DFT results

Ba2Ni2Ga in R-3m, #166 was studied in r²SCAN+rVV10, where its density ρ equals 5.44 g/cc, its energy above the convex hull of competing phases equals 1 meV per atom, its cohesive energy per atom equals 3.69 eV atom⁻¹ and its D(EF) equals 0.77 per eV per atom. Within r²SCAN+rVV10, Co2FeSe4 in C2/m is found to have a density ρ of 6.85 g/cc, an energy above the convex hull of competing phases of 42 meV per atom, a cohesive energy per atom of 3.99 eV atom⁻¹ and a D(EF) of 0.35 per eV per atom. CaCu5 in P6/mmm, #191 (non-spin-polarized) was studied in r2SCAN, where its density ρ equals 6.72 g/cc, its cohesive energy per atom equals 3.71 eV atom⁻¹ and its D(EF) equals 0.384 per eV per atom. Ag13Ga2 in P-1, #2 was studied in r²SCAN+rVV10, where its density ρ equals 10.19 g/cc, its energy above the convex hull of competing phases equals 12 meV per atom, its cohesive energy per atom equals 3.15 eV atom⁻¹ and its D(EF) equals 0.26 per eV per atom. Within optB86b-vdW, Ga8AsP7Se32 in I222, #23 is found to have a density ρ of 4.22 g/cc and an energy above the convex hull of competing phases of 30 meV per atom. Within r²SCAN+rVV10, Hg4ZnSe5 in R3m, #160 is found to have a density ρ of 7.58 g/cc, an energy above the convex hull of competing phases of 39 meV per atom and a cohesive energy per atom of 2.13 eV atom⁻¹. Within r²SCAN+rVV10, Rb2LiGaF6 in R-3m is found to have a density ρ of 4.40 g/cc, an energy above the convex hull of competing phases of -21 meV per atom and a cohesive energy per atom of 4.31 eV atom⁻¹. rhombohedral lanthanum oxyfluoride in R-3m, #166 was studied in vdW-DF3-opt2, where its density ρ equals 6.10 g/cc and its energy above the convex hull of competing phases equals -53 meV per atom. Measurements on LaOF (CaF2 type, Fm-3m) find a density of 6 g/cm³ (X-ray density from lattice constants, X-ray diffraction).